Calculated properties

| Compound | Space group | Theory | Remark | Enthalpy of mixing ΔH_mix from the I4/mmm end members SrPd₂Ge₂ and SrAu₂Ge₂ [meV/atom] |
|---|---|---|---|---|
| Sr₂Pd₃AuGe₄ | C222 | SCAN | doubtful: it includes the strain energy of another functional's geometry | -2.986 |